DFT results

With r²SCAN, we obtain for Ti₅As₃ (Pnma) a shear modulus of 59 GPa and a Young's modulus of 157 GPa.

With r2SCAN+rVV10, against HSE06's band edges, we obtain for copper on the tin site in stannous oxide (SnO) (Pmn2₁) a defect's acceptor level, above the valence-band top of 0.84 eV and a defect's deepest level, from the nearer band edge of 0.84 eV.

Calculations on YIG (Y₃Fe₅O₁₂) (Ia3̄d) with a search for hops corrected in HSE06 (with a learned potential, which alone relaxed some or all structures) yield a migration barrier for interstitial Cu along the easiest path, by HSE06 of 0.415 eV.

With HSE06, we obtain for CuMgVO₄ (Cmcm) a calculated band gap of 2.64 eV.

With HSE06, we obtain for Na2ZrGeO5 (P21/c) a calculated least direct gap of 5.22 eV and a calculated band gap with spin-orbit coupling of 5.22 eV.

With r²SCAN, we obtain for lithium tetrachlorogallate (LiGaCl₄) (P2₁/c) a magnetic moment of 0.00 μB per atom.

With r2SCAN+rVV10, we obtain for Al₁₁O₁₅N (P1) a magnetic moment of 0.00 μB per atom.

With r²SCAN, we obtain for DyCd3 (Cmcm) a mean energy of a set of vacancies of 1.14 eV.

Calculations on Li2MnBr6 (R-3) with r2SCAN+rVV10 yield a magnetic moment of 0.33 μB per atom.

With DD-RSH-CAM with spin-orbit coupling, we obtain for CdZn7S8 (F-43m) a calculated band gap of 3.75 eV.

Calculations on the (111) surface of WMoB (Fmmm) with r²SCAN yield a surface energy of 3.27 J/m².

With r²SCAN, we obtain for MgInF₅ (C2/c) a bulk modulus of 94 GPa.